DFT results

r²SCAN gives the (100) surface of Li3CuGa4S8 [P-4] a surface energy of 0.8 J/m2.

r²SCAN predicts that Cu2Au4Al3 [Imm2] has a bulk modulus of 146 GPa.

r²SCAN predicts that the (001) surface of Cs2BaSrSi2Te6 [C2] has a surface energy of 0.2 J/m2.

HSE06 predicts that Y<sub>2</sub>ScIrO<sub>6</sub> [#14] has a computed band gap of 3.7 eV.

r²SCAN gives CaFe<sub>3</sub>Ni<sub>2</sub> [#191] a volume of 15 Å³/atom.

r²SCAN gives a (0001) slab of BaZr<sub>2</sub>TaC<sub>2</sub>N<sub>2</sub> [#166] a work function of 2.5 eV.

r²SCAN gives Nb<sub>6</sub>GaC<sub>4</sub> [#63] an energy of formation of -0.6 eV/atom.

r²SCAN predicts that a neutral N vacancy in PaNF [R-3m] has a change of the net moment by a vacancy of 1 μB.

HSE06 gives RbZn<sub>3</sub>RhSe<sub>5</sub> [#160] a computed least direct gap of 2.31 eV and a density of 5.51 g/cm³.

r²SCAN predicts that In<sub>8</sub>Ge<sub>7</sub>O<sub>24</sub>(CO<sub>4</sub>) [#8] (spin polarization neglected) has a cohesive energy of 4.76 eV/atom.

r²SCAN predicts that SrMgSi [P4/nmm] (elements: metals) has an energy of the cheapest swap of two unlike atoms of 2.51 eV.

r²SCAN gives Sc4Ag3Zn3 [P4/mmm] a bulk modulus of 87 GPa.

r²SCAN predicts that H<sub>i</sub> in ordered PdIn<sub>0.5</sub>Ga<sub>0.5</sub> [#123] has a binding energy of one added H atom of -0.99 eV, a volume that one added H atom takes up of 6.1 Å³ and a change of the cell's net moment with one H atom added of 0.00 μB.

r²SCAN gives Ta<sub>4</sub>InC<sub>3</sub> [#194] a computed band gap of 0.0 eV.

r²SCAN predicts that a (111) slab of MgCrPt<sub>2</sub> [#123] (remark: on (111), with the saddle 0.39 eV below the gas) has a barrier to splitting gaseous CO2 in r2SCAN of 0.00 eV.

r²SCAN gives Cu<sub>2</sub>W<sub>4</sub>O<sub>13</sub> [#9] a density of 7.13 g/cm³, an energy above competing phases of 55 meV/atom and a cohesive energy of 6.00 eV/atom.